* Al2As3Ga2Sb (Cmm2), V(As)⁰ center (site 1 of 2), 32-atom supercell, referenced to the pure elements: r2SCAN+SOC (remark: doubtful: it includes the strain energy of another functional's geometry) defect formation energy 3.59 eV
* ZrRuAu2 intermetallic (P4/mmm), Zr(Ru)⁰ center, 32-atom supercell, referenced to the pure elements: HSE06 (remark: doubtful: it includes the strain energy of another functional's geometry) defect formation energy 1.11 eV